Simulation summary

HSE06 hybrid DFT run on ZnCd₂S₃(101̄0) (space group P6₃mc, #186), 6.9 Å thick film finished: VBM depth below vacuum = 6.49 eV
DFT (PBEsol) run on ZnSb₂(001) (space group P2₁/c, #14), 8.6 Å thick film finished: VBM depth below vacuum = 4.46 eV
r²SCAN+D3(BJ)-ATM run on AlZnNO(100) (space group Pca2₁, #29), 5.5 Å thick film finished: VBM depth below vacuum = 5.63 eV
DFT (PBEsol) run on HfCu₂Tl₂Se₄(010) (space group C2/m, #12), 5.8 Å thick film finished: VBM depth below vacuum = 4.37 eV